r2SCAN+U gives MgO$_{6}$V$_{3}$ (space group P1, triclinic) a ΔH$_{f}$ of -2.61 eV/atom.
DFT (r2SCAN) gives CuGdPb (space group P6$_{3}$mc, hexagonal) a ρ of 10.37 g/cm^3, a formation energy with respect to competing phases of 19 meV per atom, an atomization energy per atom of 4.05 eV/atom and a density of states at the Fermi level of 0.11 per eV per atom.